Computed values

amorphous InGaZnO_x (In/Ga/Zn molar ratio 2/3/1), O atom (bonded to 2 Ga and 2 Zn; to 1 Ga and 2 Zn without the defect; 2.87 Å from the defect) at an O vacancy with one H 2.9 Å away (charge -1; as H on metal; the missing O was bonded to 2 In and 2 Ga; the metals nearest to the vacant site are Zn at 0.9 Å, In at 2.2 Å, In at 2.4 Å, Ga at 2.6 Å and Zn at 3.4 Å) by HSE06 on r2SCAN geometries (remark: such values missed their lab check; a learned potential made the glass; metals trap two of the electrons, and in HSE06 such forms are almost never as stable as charge +1) -> oxygen-17 quadrupolar coupling C_Q -3.74 MHz
a-Ga-Zn-O (cation ratio Ga:Zn = 2:1), O atom (bonded to 3 Ga; 3.10 Å from the defect) at interstitial H (charge -1; as a hydroxyl; nearest metals Ga at 2.4 Å, Zn at 2.5 Å, Zn at 3.1 Å, Ga at 3.1 Å and Zn at 3.2 Å) by r²SCAN (remark: such values missed their lab check; a learned potential made the glass; it may ionize in a larger cell; metals trap two of the electrons) -> oxygen-17 quadrupolar coupling C_Q 6.82 MHz, quadrupole asymmetry parameter η 0.24
amorphous InGaZnO_x (In/Ga/Zn molar ratio 1/2/1), O atom (bonded to 1 In, 1 Ga and 1 Zn; 3.75 Å from the defect) at interstitial H (charge -1; as a hydroxyl; nearest metals Zn at 2.2 Å, Ga at 2.2 Å, In at 2.7 Å, Zn at 2.8 Å and Ga at 3.1 Å) by HSE06 on r2SCAN geometries (remark: such values missed their lab check; a learned potential made the glass; metals trap two of the electrons, and in HSE06 such forms are almost never as stable as charge +1) -> oxygen-17 quadrupolar coupling C_Q 4.10 MHz
a-In-Ga-O (cation ratio In:Ga = 1:2), O atom (bonded to 2 In and 2 Ga; 2.60 Å from the defect) at an O vacancy (charge 0; the missing O was bonded to 3 In and 1 Ga; nearest metals In at 1.7 Å, Ga at 2.1 Å, In at 2.3 Å, In at 2.4 Å and Ga at 3.0 Å) by LAK on r2SCAN geometries (remark: such values missed their lab check; a learned potential made the glass; the sign means little, as η is near 1) -> oxygen-17 quadrupolar coupling C_Q -2.02 MHz
a-In-Zn-O (cation ratio In:Zn = 2:1), O atom (bonded to 4 In; 3.15 Å from the defect) at interstitial H (charge -1; as H on metal; nearest metals In at 1.8 Å, In at 2.0 Å, Zn at 2.9 Å, Zn at 3.1 Å and In at 3.4 Å) by LAK on r2SCAN geometries (remark: such values missed their lab check; a learned potential made the glass; usually not the lowest form at this charge) -> oxygen-17 quadrupolar coupling C_Q 1.47 MHz
amorphous In-Zn oxide (In:Zn = 5:1), O atom (bonded to 3 In; 2.91 Å from the defect) at an O vacancy with one H 4.1 Å away (charge +1; as H on metal; the missing O was bonded to 4 In; the metals nearest to the vacant site are In at 2.2 Å, In at 2.3 Å, In at 2.5 Å, In at 2.7 Å and Zn at 2.9 Å) by HSE06 on r2SCAN geometries (remark: such values missed their lab check; a learned potential made the glass) -> oxygen-17 quadrupolar coupling C_Q 6.47 MHz
a-In-Ga-O (cation ratio In:Ga = 1:5), O atom (bonded to 2 In and 2 Ga at 1.90 to 2.27 Å), defect-free, quenched sample 6 by r²SCAN (remark: such values missed their lab check; a learned potential made the glass) -> oxygen-17 quadrupolar coupling C_Q -3.79 MHz, quadrupole asymmetry parameter η 0.75
a-Ga-Zn-O (cation ratio Ga:Zn = 1:2), O atom (of a hydroxyl; neighbours Ga at 1.99 Å (which has 3 O), Zn at 2.01 Å (4 O), Zn at 2.08 Å (4 O); H at 1.033 Å; 1.03 Å from the defect) at interstitial H (charge -1; as a hydroxyl; nearest metals Ga at 2.4 Å, Zn at 2.5 Å, Zn at 2.5 Å, Zn at 2.7 Å and Zn at 2.7 Å) by LAK on r2SCAN geometries (remark: such values missed their lab check; a learned potential made the glass; metals trap two of the electrons, and in HSE06 such forms are almost never as stable as charge +1; includes a lasting rearrangement of the glass) -> oxygen-17 quadrupolar coupling C_Q 2.68 MHz, quadrupole asymmetry parameter η 0.84
amorphous InGaZnO_x (In/Ga/Zn molar ratio 1/4/1), O atom (bonded to 1 In, 1 Ga and 1 Zn; 3.57 Å from the defect) at interstitial H (charge -1; as a hydroxyl; nearest metals Ga at 2.4 Å, In at 2.7 Å, Ga at 3.0 Å, Ga at 3.3 Å and Ga at 3.4 Å) by r²SCAN (remark: such values missed their lab check; a learned potential made the glass; metals trap two of the electrons, and in HSE06 such forms are almost never as stable as charge +1; includes a lasting rearrangement of the glass) -> oxygen-17 quadrupolar coupling C_Q 4.57 MHz, quadrupole asymmetry parameter η 0.25
amorphous InGaZnO_x (In/Ga/Zn molar ratio 3/2/1), O atom (bonded to 4 In; 2.98 Å from the defect) at an O vacancy (charge 0; the missing O was bonded to 3 In; nearest metals In at 1.9 Å, In at 1.9 Å, In at 2.5 Å, In at 3.0 Å and Ga at 3.4 Å) by r²SCAN (remark: such values missed their lab check; a learned potential made the glass) -> oxygen-17 quadrupolar coupling C_Q -3.06 MHz, quadrupole asymmetry parameter η 0.73
glassy In2O3, O atom (bonded to 4 In; 2.69 Å from the defect) at an O vacancy holding one H (charge +1; as H on metal; the missing O was bonded to 4 In; nearest metals In at 2.0 Å, In at 2.1 Å, In at 2.2 Å, In at 2.9 Å and In at 3.5 Å) by r²SCAN (remark: such values missed their lab check; a learned potential made the glass) -> oxygen-17 quadrupolar coupling C_Q 3.06 MHz, quadrupole asymmetry parameter η 0.47
amorphous In-Ga-Zn oxide (In:Ga:Zn = 3:1:1), O atom (bonded to 3 In; 3.56 Å from the defect) at an O vacancy holding one H (charge -1; as H on metal; the missing O was bonded to 3 In and 1 Ga; nearest metals Ga at 1.6 Å, In at 1.8 Å, In at 2.3 Å, In at 2.7 Å and In at 3.4 Å) by LAK on r2SCAN geometries (remark: such values missed their lab check; a learned potential made the glass; metals trap two of the electrons, and in HSE06 such forms are almost never as stable as charge +1) -> oxygen-17 quadrupolar coupling C_Q 4.32 MHz